Simulation summary

| formula | system | theory | remark | forward activation barrier from the adsorbed reactant [eV] | TS energy vs. gas-phase reactant [eV] |
|---|---|---|---|---|---|
| the reaction Ru(chd)(CO)3* → Ru(cyclo[CH2CHCHCHCHCH])(CO)3* + H* on Ru(0001) | chd: 1,3-cyclohexadiene | optB88-vdW//rev-vdW-DF2 | the same calculation in rev-vdW-DF2 missed its lab check | 0.59 | -2.85 |